Computed values

Q: What does transition-state theory on rev-vdW-DF2//r2SCAN+rVV10 give for H2 adsorbed on a full inhibitor layer of N,N-dimethylaniline (bound by PhNMe2 → C8H10N* + ½ H2; 2.2 per nm²) on bare TiN(100) surface (1.78 nm² supercell) (remark: r2SCAN+rVV10 missed its lab check on layers' densities and losses)?
A: The log10 of the rate constant of molecular desorption in s⁻¹ (150 °C) is 12.8, the log10 of the rate constant of molecular desorption in s⁻¹ (250 °C) is 12.8, the log10 of the rate constant of molecular desorption in s⁻¹ (350 °C) is 12.8 and the log10 of the rate constant of molecular desorption in s⁻¹ (450 °C) is 12.7.

Q: What does transition-state theory on rev-vdW-DF2//r2SCAN+rVV10 give for H2 adsorbed on methylated a-SiO₂ (SiOCH model, 2.8 Si-CH₃/nm², 1.4 OH/nm²) after the reaction O-H* + WCl₅ → O-WCl₄* + HCl (1.45 nm² supercell) (remark: not checked against measurements; one patch of a glass that a learned potential made; the reference surface relaxed to a lower form; the slab may have a lower form)?
A: The log10 of the rate constant of molecular desorption in s⁻¹ (150 °C) is 12.2, the log10 of the rate constant of molecular desorption in s⁻¹ (250 °C) is 12.1, the log10 of the rate constant of molecular desorption in s⁻¹ (350 °C) is 12.0 and the log10 of the rate constant of molecular desorption in s⁻¹ (450 °C) is 11.9.

Task: estimate the transition-state theory on r2SCAN+rVV10 result for HfCl4 adsorbed on a full inhibitor layer of butanethiol (bound by BuSH → C4H9S* + ½ H2; 5.9 per nm²), less one molecule per cell, on bare Cu(100) surface (1.01 nm² supercell) (remark: not checked against measurements; the adsorbed precursor has a lower state, perhaps behind a barrier; the reference layer relaxed to a lower form; with estimated vibrations).
Answer: log10 of the rate constant of molecular desorption in s⁻¹ (150 °C) 12.6

Task: estimate the transition-state theory on r2SCAN+rVV10 result for (tert-butylimido)tris(dimethylamido)tantalum adsorbed on a full inhibitor layer of butanethiol (bound by BuSH → C4H9S* + ½ H2; 6.1 per nm²), less one molecule per cell, on bare W(110) surface (1.48 nm² supercell) (remark: not checked against measurements; the reference layer relaxed to a lower form; with estimated vibrations).
Answer: log10 of the rate constant of molecular desorption in s⁻¹ (150 °C) 12.3

Q: What does transition-state theory on ωB97M-V//r2SCAN+rVV10 give for HfCl4 adsorbed on a full inhibitor layer of pivalic acid (bound by tBuCOOH + OH* → C5H9O2* + H2O; 3.3 per nm²) on amorphous HfO₂ with 6.7 OH per 100 Å² of surface (1.19 nm² supercell) (remark: not checked against measurements; it binds more strongly between the inhibitors; one patch of a glass that a learned potential made; rates may be too high at low temperature; with estimated vibrations)?
A: The log10 of the rate constant of molecular desorption in s⁻¹ (150 °C) is 11.4, the log10 of the rate constant of molecular desorption in s⁻¹ (250 °C) is 12.4 and the log10 of the rate constant of molecular desorption in s⁻¹ (350 °C) is 13.0.